DFT results

a mean-field microkinetic model on rev-vdW-DF2 (worse than guessing on published processes) predicts that molybdenum thermal ALD on Mo(110), precursor Mo(C6H6)2, second reactant NH3, third reactant H2 (doses: 10 Pa for 2 s then 100 Pa for 10 s then 100 Pa for 10 s, with 5 s purges) (remark: this model missed its lab check; the model has no sink for the precursor's carbon, so any that stays limits growth; no growth of Mo, with solid MoC favoured; that may be false, as this functional puts deposition too far uphill; the precursor alone deposits more if its residues can form a compound; a gap in growth may be false, as a full layer can jam in the model) has a net GPC (Mo, 400 °C) of 0.084 atoms/nm².